bare (10-10) facet of hexagonal wurtzite ZnO, surface Zn atom (bonded to 3 O, and to Cl of the adsorbate; level with the adsorbate-free surface's top heavy atom) beside intact adsorbed MoO2Cl2, surface concentration Γ = 0.75 nm⁻²; PBEsol ΔSCF on r2SCAN+rVV10 geometries (remark: its lab check passed, but had no case like this; partly dissociated, with a bond stretched by over 18%; its calibration, in a metal, may not carry over; at best metastable, as a reacted form is lower); Zn 2p3/2 binding energy (referenced to the vacuum level of the adsorbate-free surface, calibrated to one measured line) 1026.90 eV